Calculated properties

Within LDA, antipolar orthorhombic (Pbca) ZrO2 with Ga on 3.12% of the cation sites, Sc on 3.12% of the cation sites and compensating vacancies on 1.56% of the O sites (stress-free, one quasi-random Zr30GaScO63 cell) (remark: not checked against measurements) is found to have an energy difference from the polar Pca2_1 phase, E − E(Pca2_1) of -6.8 meV per formula unit.